LAK on r²SCAN geometries gives an O atom (bonded to 1 In and 2 Ga; to 1 In, 2 Ga and 1 Zn without the defect; 3.18 Å from the defect) at an O vacancy (charge +2; the missing O was bonded to 2 In, 1 Ga and 1 Zn; nearest metals Ga at 2.1 Å, In at 2.4 Å, Zn at 2.6 Å, In at 2.8 Å and Zn at 3.2 Å) in amorphous-phase InGaZnO4 (remark: such values missed their lab check; a learned potential made the glass; includes a lasting rearrangement of the glass) a ¹⁷O quadrupole coupling C_Q (eQV_zz/h) of 3.77 MHz.